Calculated properties

Formula & Theory & Remark & Thermodynamic energy threshold E_thr at 0 K [eV] \\
\hline
e + GeF(NH₂)₂ → F + Ge(NH₂)₂+ + 2e (dissociative ionization, gas phase) & r²SCAN-D4//ωB97X-D3(BJ) & not checked against measurements & 11.94 \\
gas-phase dipolar dissociation e⁻ + W(CO)₂(NH₃) → W(CO)₂⁻ + NH₃⁺ + e⁻ & ωB97M-V//ωB97X-D3(BJ) & not checked against measurements; spin-contaminated & 10.05 \\
the gas-phase dissociative ionization e⁻ + AuMe(PMe3) → Au(PMe3) + CH3⁺ + 2 e⁻ & r²SCAN-D4//ωB97X-D3(BJ) & not checked against measurements & 13.20 \\
the gas-phase dissociative electron attachment e⁻ + WH2Cl4 → WH2Cl3⁻ + Cl & PBE0-D3(BJ)//ωB97X-D3(BJ) & not checked against measurements & 0.52 \\